DFT results

compound; method; Ga-H bond length to the leaving ligand in the reactant [angstrom]; total Mayer-Wiberg bond order to the leaving ligand; relaxed force constant of the dissociating bond [N/m]; atoms-in-molecules (AIM) charge on the leaving ligand in the reactant [e]; vertical bond dissociation energy, electronic energy only [kJ/mol]
the gas-phase reaction GaH2(OEt) → GaH(OEt) + H; PBE0-D3(BJ); 1.550; 0.91; 230; -0.38; 336